formula, system, theory, remark, preferred charge state in the p-type limit (Fermi level at the Al0.25Ga0.75N VBM) [e], q (E_F at Al0.25Ga0.75N CBM) [e]
an N dangling bond (backed by three Al) near the interface of Al2O3 on Al0.25Ga0.75N(0001), "1.3 Å into the Al0.25Ga0.75N from interface 2, the N face, (000-1), of Al0.25Ga0.75N against Al2O3", TASK, one site in one model; shallow levels aren't counted, 1, -1
N vacancy near the interface of Si3N4 deposited on the polar faces of Al0.25Ga0.75N, "3.7 Å into the amorphous Si3N4 from interface 2, the N face, (000-1), of Al0.25Ga0.75N against Si3N4, at a site bonded to 3 Si", HISS, one site in one model; shallow levels aren't counted; includes a wider rearrangement of the stack; the carrier is trapped on other atoms nearby; the defect moves or rebonds away from this site, 3, -1